Calculated properties

Within LDA, Re3Si in Fm-3m, no. 225 is found to have a V/N of 13.7 Å^3/atom.